DFT results

## In1 N1 Ti3 [R-3m], Se_N, 1 in 7
SCAN+rVV10 results
remark: doubtful: a missing or small moment may come from starting with too little spin, or none
net spin moment of the cell: 0.104 μB
largest spin moment on one atom: 0.024 μB

## Y2Ir4GaGe3 [P-4m2], neutral Ga-on-Ir antisite (site 2 of 3), 30-atom cell
optPBE-vdW results
density of states within about 0.4 eV of the Fermi level: 0.542 states/eV per atom

## In5GaS8 [I-4]
HSE results
density of states within about 0.4 eV of the Fermi level: 0.208 states/eV per atom

## β-strontium cyanamide (10-10) [R-3m], 3.4 Å film
HISS results
ionization energy: 4.91 eV

## Au1 Cu1 In2 Zr2 [P-4m2]
MACE-MPA-0 (machine-learned potential) results
volume: 21.9 Å³ per atom

## Cu1 Hg2 In1 Se4 [Cm], V_Cu^×, 32-atom cell
r²SCAN results
mean outward shift of the defect site's first shell of neighbours: -0.037 Å
largest shift of a host atom: 0.158 Å

## In1 Ni2 Sc2 (100) [P4/mbm], 10.6 Å film
LDA results
remark: doubtful: it includes the strain energy of another functional's geometry
surface energy: 1.74 J/m²

## Ba2 Fe3 O9 Sr1 [P-3m1]
GGA-PBEsol results
density of states within about 0.4 eV of the Fermi level: 0.245 states/eV per atom
spin polarisation near the Fermi level: -28.11 %
highest zone-centre vibration of the computed cell: 473.3 cm⁻¹
largest spin moment on one atom: 2.763 μB
energy of mixing from BaFeO3 and SrFeO3 in the Pm-3m structure: 4.996 meV/atom

## Hf1 Ir2 Mg1 [P4/mmm]
PET-MAD-S 1.6 (machine-learned potential) results
bulk modulus: 163 GPa

## zinc oxide, Cr_Zn, 1 in 24
r2SCAN+rVV10 results
remark: doubtful: the moment doesn't fit the electron count, so bands are partly filled on this k-mesh
net spin moment of the cell: 3.599 μB
largest spin moment on one atom: 2.907 μB

## Cd7 S5 Se2 [I-4m2], Se_i^×, 28-atom cell, from the pure elements
r2SCAN+D3(BJ) results
remark: doubtful: it includes the strain energy of another functional's geometry
formation energy: 1.57 eV

## LiNbO3-type zinc metagermanate
MACE-MPA-0 (machine-learned potential) results
volume: 9.9 Å³ per atom

## Co5 Rh4 [I4/mmm]
HSE results
remark: doubtful: it includes the strain energy of another functional's geometry
formation energy: -0.16 eV per atom

## KAsF6 [C2/m], (010) surface, 11.5 Å film
HISS results
calculated band gap: 9.60 eV

## Sc3Ge2 [R-3]
HSE12s results
density of states within about 0.4 eV of the Fermi level: 0.489 states/eV per atom

## MgLaPd2 [R-3m]
r²SCAN results
density of states within about 0.2 eV of the Fermi level: 0.422 states/eV per atom
mean Fermi velocity: 5.469 10⁵ m/s

## Au3 Yb1 [Pmmn]
r²SCAN results
remark: doubtful
density of states within about 0.2 eV of the Fermi level: 2.219 states/eV per atom

## C1 Fe1 Mg1 Ni2 [P4/mmm]
HSE results
remark: doubtful
volume: 11.5 Å³ per atom

## As3 Mo2 P5 W2 [Cm]
r²SCAN results
lattice constant a: 15.31 Å
lattice constant b: 3.214 Å
lattice constant c: 10.23 Å

## Ca1 Cu2 Si1 [P63/mmc], Pt_Cu, 1 in 16
AM05 results
remark: doubtful: it includes the strain energy of another functional's geometry
substitution energy: -1.10 eV

## As2 Sc1 Y2 [P4/mbm]
OFR2 results
density of states within about 0.4 eV of the Fermi level: 0.723 states/eV per atom

## Cu5 Pd5 Y2 [Pmmm]
r²SCAN results
density of states within about 0.4 eV of the Fermi level: 0.309 states/eV per atom

## Bi1 Te1 Y2 (11-20) [R-3m], 4.4 Å film
r²SCAN results
remark: doubtful
density of states within about 0.2 eV of the Fermi level: 0.728 states/eV per atom

## Ca3 Pd2 [P4/mbm], V_Pd^×, 30-atom cell, Ca-rich
r²SCAN results
formation energy: 0.02 eV